Computed values

compound, symmetry, system, theory, remark, result
indium(III) phosphide, -, "Ag on the In site, total magnetic moment 1 μB for q = -1 and 0 μB for q = -2", HISS, this method missed its lab check, trap level E_t − E_v (-/2-) 0.76 eV; trap depth E_c − E_t (-/2-) 0.97 eV
CH3OH* → CH3* + OH* on CO-precovered Mo(110) (12.5 CO/nm²), -, periodic surface cell of 1.12 square nanometres, optB88-vdW//rev-vdW-DF2, not checked against measurements, ΔE of reaction with adsorbates at infinite separation -0.39 eV
gas-phase dissociation NbF4(OiPr)⁺ → NbF3(OiPr)⁺ + F, -, -, ωB97M-V//ωB97X-D3(BJ), not checked against measurements; the ion is at best metastable, dissociation energy (T = 0 K) 2.10 eV
Si3H8(a) → SiH3SiHSiH3(a) + H(a) on Si-terminated TaSi2(10-12) predosed to a coverage of 7.9 Br atoms/nm², -, periodic surface cell of 1.53 square nanometres, r²SCAN+rVV10//rev-vdW-DF2, "the same calculation in rev-vdW-DF2 missed its lab check on clean surfaces' barriers; the surface itself rearranges; an adsorbed state may be short-lived; it may split as it lands; the layer has a lower arrangement that the search missed; the layer rearranges into a higher form than its reference, and a lower one may exist; may include a further rebuilding of the surface; only an estimate, as no saddle converged", "intrinsic activation energy of the surface step, from the adsorbed reactant 1.78 eV"
amorphous In-Ga-Zn oxide (In:Ga:Zn = 10:1:1), -, "O atom (bonded to 2 In and 1 Zn; 3.05 Å from the defect) at an O vacancy holding two H (charge +2; as one H on metal and a hydroxyl; the missing O was bonded to 3 In and 1 Ga; nearest metals Ga at 1.8 Å, In at 2.2 Å, In at 2.5 Å, In at 2.8 Å and In at 3.6 Å)", r2SCAN, such values missed their lab check; a learned potential made the glass; includes a lasting rearrangement of the glass, ¹⁷O quadrupolar coupling constant C_Q 3.56 MHz; η (EFG) 0.48
InAlP2, P-4m2, "Be on Al's site, in the growth that favours it most, with chemical potentials relative to the elements of -0.23 eV for Be and -1.01 eV for Al", r²SCAN with HSE06 band edges, not checked against measurements, "formation energy (charge +1, Fermi level at VBM) 1.75 eV; formation energy (charge 0, Fermi level at VBM) 1.25 eV; formation energy (charge -1, Fermi level at VBM) 1.34 eV; formation energy with the Fermi level at midgap 0.21 eV"
m-zirconium dioxide, -, "La-Sc pair (La_Zr–Sc_Zr), charge -1, spin 1/2, about C1 symmetry, nucleus: Zr with 7 O at 2.02 to 2.37 Å, 2.09 Å from the atom with the most spin", DD-PBE0 on HSE06 geometries, this charge is never the stable one; the isotropic part is numerically unsure by about 3 MHz; the isotropic part lacks core polarization, ⁹¹Zr isotropic hyperfine coupling constant 13.2 MHz
Hf0.5Zr0.5O2 (polar orthorhombic Pca2₁) doped with Ba on 3.12% of the cation sublattice and charge-balanced by vacancies on 1.56% of O sites, -, "+1% biaxial strain relative to the polar phase's (001) plane, lowest-energy orientation for this phase, one Zr16Hf15BaO63 SQS cell", r²SCAN+rVV10, -, "mean Ba charge state from Bader partitioning, positive for electron loss 1.53 e; mean Hf charge state from Bader partitioning, positive for electron loss 2.73 e; mean Zr charge state from Bader partitioning, positive for electron loss 2.68 e; mean O charge state from Bader partitioning, positive for electron loss -1.35 e"
fourth transition state in the aqueous cleavage of the Si-Si bond of SiF3-Si(OH)3 (a cluster model of silicon) by HF2⁻, -, "3 further explicit waters, etchant at 1 mol/L, associative path; at this point: 2 H transfers", B3LYP-D4/C-PCM, -, interatomic distance r(Si-Si) for the bond to the departing group 4.572 Å; absolute value of the imaginary frequency 482 1/cm
gas-phase dissociative ionization e⁻ + Ta(CH2SiMe3)Cl4 → TaCl4 + CH2SiMe3⁺ (rearranged) + 2 e⁻, -, -, r²SCAN-D4//ωB97X-D3(BJ), not checked against measurements, thermochemical threshold at 0 K 9.06 eV
zinc blende AlN with Mg on 12.5% of the cation sites and Zr on 12.5% of the cation sites, -, "stress-free, one quasi-random Al36Mg6Zr6N48 cell", HSE06 on r²SCAN+rVV10 geometries, not checked against measurements, E − E_wz 45.6 meV per formula unit
reaction Ir(cod)(Cp)* → Ir(cyclo[CCHCHCHCH])(cod)* + H* on Ir(211) precovered with 5.5 H per nm², -, "1.82 nm² cell, cod: 1,5-cyclooctadiene", RPBE//rev-vdW-DF2, "the barrier may be far too high, as the path may not begin at the reactant's lowest pose; the clean surface's value is doubtful", "coverage-induced shift of the transition-state energy from its clean-surface value, both relative to the gas phase 1.07 eV"
"amorphous multicomponent oxide with In, Ga and Zn cations in a mole ratio of 1:1:2", -, "Zn atom (bonded to 4 O; 2.83 Å from the defect) at interstitial H (charge +1; as a hydroxyl; nearest metals Ga at 2.4 Å, Zn at 2.5 Å, Ga at 2.7 Å, Zn at 2.8 Å and In at 2.9 Å)", r2SCAN, such values missed their lab check; a learned potential made the glass, ⁶⁷Zn quadrupolar coupling constant C_Q 5.4 MHz; η (EFG) 0.15
oxygen vacancy with incorporated chlorine near the interface between amorphous HfO2 and the amorphous SiO2 beneath it, -, "d_int = 0.3 Å (in a-HfO2, from interface #1)", r2SCAN, one site in one model; not checked against measurements, "detachment energy of chlorine as a free atom, with the charge state staying at +1 4.45 eV; detachment energy of chlorine as a free atom, with the charge state staying at 0 2.00 eV; energy required to remove the Cl atom to a free atom, with the Fermi level at the CBM of amorphous HfO2 4.41 eV"
"dimerized Si(100) (2×1) with a monolayer of H, one on each dimer atom", -, "adsorbed product of the step Si-H* + CoCp2 → Si-C5H5* + CoH(C5H5), 0.85 nm⁻² coverage", r²SCAN on r²SCAN+rVV10 geometries, the product may have lower forms, adsorbate-induced vacuum level shift relative to the adsorbate-free surface -0.08 eV
Ni2Si, Pnma, "Ti on Ni's site, the lowest of the inequivalent sites", PBEsol on r²SCAN geometries, not checked against measurements, "Ti impurity formation energy, referenced to bulk Ti and bulk Ni 0.35 eV"
NH3* → NH2* + H* on Ru(0001) with 1.9 Me-amd per nm², -, "1.59 nm² cell, Me-amd: N,N'-dimethylacetamidinate", rev-vdW-DF2, -, "N-H separation at the saddle point for the dissociating bond 1.41 Å; ν‡ (magnitude of the imaginary frequency, fixed slab) 1207 1/cm; Q_ads^TS (Bader, net) -0.14 e; zero-point vibrational energy correction to the forward reaction barrier -0.17 eV"
hexagonal La2O3, P-3m1, "Mn on La's site, charge +1, spin 3/2, about Cs symmetry, nucleus: La with 7 O at 2.37 to 2.70 Å, 3.91 Å from the atom with the most spin, mean of 2 alike", HSE06, this charge is never the stable one, atomic spin population (Voronoi partitioning) 0.002 electrons; d-orbital spin population in the atom's PAW sphere 0.002 electrons
Cs (single atom) / free-standing pristine 1L InSe, -, -, HSE06+rVV10 on r²SCAN+rVV10 geometries, not checked against measurements, "permeation barrier across the sheet, referenced to the landing site 2.99 eV"
"aqueous Si-O bond scission in Si(NH2)2(OH)-OSiH3, a silicon oxynitride cluster, by HF in the presence of H3PO4", -, "with 3 extra water molecules treated explicitly, 1 mol L⁻¹ preassembled etchant, via an associative pathway", PBE0-D3(BJ)/SMD//B3LYP-D4, "this method missed its lab check; probably overstates the barrier, as another protonated group would leave first", "Δ‡G at 25 °C (greatest increase from the reactants or any preceding local minimum, counting those off the path) 64.6 kJ mol⁻¹; log10 of the Eyring rate constant per bond (s⁻¹) at 25 °C and 1 M preassociated etchant 1.5"
aqueous-phase reaction of two molecules of HF with the low-k SiCOH model cluster Si(CH3)(OH)2–OSi(OH)3 that breaks the Si–O bond, -, "with 3 extra water molecules treated explicitly, 1 mol L⁻¹ preassembled etchant, via an associative pathway", ωB97M-V/SMD//B3LYP-D4, this method missed its lab check; the change with temperature is unreliable, "free energy of activation ΔG_act (80 °C, max. rise from reactants or any prior minimum) 78.3 kJ mol⁻¹; log10 of the Eyring rate constant per bond (s⁻¹) at 80 °C and 1 M preassociated etchant 1.3"
hydroxylated monoclinic HfO2(001) (bridging OH density 7.6 nm⁻²), -, "band of the O-H stretch of weakly hydrogen-bonded OH bonded to two Hf (one mode per cell) at the reacting site before the step O-H* + O-HfCl3* → (O)2HfCl2* + HCl (earlier: HfCl4 binds at O-H and loses Cl as HCl; one surface proton had also moved), slab model with a cell area of 1.1 nm²", PBEsol, such values missed their lab check in r2SCAN+rVV10, wave number (harmonic) 3583 1/cm
beta-Ga2O3, C2/m, "Ca on Ga's site next to N on O's site, charge +3, spin 1/2, on the O site with 3 Ga at a mean 1.91 Å and the Ga site with 6 O at a mean 2.00 Å, about C1 symmetry, nucleus: Ca with 5 O at 2.13 to 2.33 Å, part of the defect, 3.39 Å from the atom with the most spin", HSE06, the isotropic part lacks core polarization, ⁴³Ca Fermi-contact hyperfine constant -0.24 MHz; anisotropic ⁴³Ca hyperfine constant b (A∥ = a + 2b) -0.22 MHz
H-covered 3C-SiC(001)-2×1, -, "reaction SiH2(g) + H* → SiH3* (insertion in a surface bond) at a surface Si atom, 1.52 nm² cell", rev-vdW-DF2//r²SCAN+rVV10, not checked against measurements; a structure isn't fully relaxed, E_ads of the unreacted molecule (negative = bound) -1.00 eV; reaction energy relative to the separated reactants -2.48 eV